{"compound": "ZrRuIrAl", "space_group": "F-43m", "method": "DFT (r2SCAN)", "r2SCAN gap without the coupling [eV]": 0.24}
{"compound": "RbNaAgCl3", "space_group": "P21/m", "method": "DFT (r2SCAN)", "r2SCAN gap without the coupling [eV]": 3.03}
{"compound": "CdTa(BF4)F6", "space_group": "P21/c", "method": "DFT (r2SCAN)", "r2SCAN gap without the coupling [eV]": 6.74}
{"compound": "AuRhS2", "space_group": "C2/c", "method": "DFT (r2SCAN)", "r2SCAN gap without the coupling [eV]": 0.42}
{"compound": "BaGa2GeS6", "space_group": "P1", "method": "DFT (r2SCAN)", "r2SCAN gap without the coupling [eV]": 3.18, "experiment": "BaGa2GeS6 (trigonal, R3): band gap = 3.23 eV"}
{"compound": "CsNaMg2As2", "space_group": "P4mm", "method": "DFT (r2SCAN)", "r2SCAN gap without the coupling [eV]": 1.26}
{"compound": "Ra(H2S)(SH)2", "space_group": "Pmc21", "method": "DFT (r2SCAN)", "r2SCAN gap without the coupling [eV]": 4.20}
{"compound": "C20H13Cl2N3", "space_group": "P-1", "method": "DFT (r2SCAN)", "r2SCAN gap without the coupling [eV]": 3.20}
{"compound": "ordered RbGa0.5Al0.5Se2", "space_group": "Fddd", "method": "DFT (r2SCAN)", "r2SCAN gap without the coupling [eV]": 2.81}
{"compound": "Sr2GeO4", "space_group": "P21/c", "method": "DFT (r2SCAN)", "r2SCAN gap without the coupling [eV]": 4.50}
{"compound": "(NH4)2TiP4O13", "space_group": "P-1", "method": "DFT (r2SCAN)", "r2SCAN gap without the coupling [eV]": 3.46}
{"compound": "Pb2O3", "space_group": "Pnma", "method": "DFT (r2SCAN)", "r2SCAN gap without the coupling [eV]": 0.67}
{"compound": "PN4H8I", "space_group": "P4/nbm", "method": "DFT (r2SCAN)", "r2SCAN gap without the coupling [eV]": 4.60}
{"compound": "Tl2WCl8", "space_group": "C2/m", "method": "DFT (r2SCAN)", "r2SCAN gap without the coupling [eV]": 0.10}
{"compound": "ThSe2", "space_group": "Pnma", "method": "DFT (r2SCAN)", "r2SCAN gap without the coupling [eV]": 0.95}
{"compound": "BaCa2CdBr8", "space_group": "P2/m", "method": "DFT (r2SCAN)", "r2SCAN gap without the coupling [eV]": 3.72}